DFT results

Formula; Symmetry; Functional; Result
Na4Zn3(AsO4)3Cl; P-43n, cubic; r2SCAN meta-GGA; "shear modulus 15 GPa; Young's modulus 40 GPa"
PbGe3O8; Cmmm, orthorhombic; r2SCAN meta-GGA; volume 10.4 Å³/atom